First-principles data

With DFT (r2SCAN), we obtain for a Zn atom (bonded to 4 O; 2.38 Å from the defect) at interstitial H (charge +1; as a hydroxyl; nearest metals Zn at 2.4 Å, Zn at 2.5 Å, In at 2.8 Å, Ga at 3.0 Å and In at 3.1 Å) in amorphous In-Ga-Zn oxide (In:Ga:Zn = 2:1:2) (remark: not checked against measurements; a learned potential made the glass; without the cell's charged background, about 0.2 eV higher per unit of positive charge; with the core hole its sign may differ) an initial-state Zn 1s binding-energy shift (relative to its element's mean in the defect-free film) of 0.09 eV and an initial-state Zn 1s binding-energy shift (relative to the same atom without the defect) of 0.30 eV.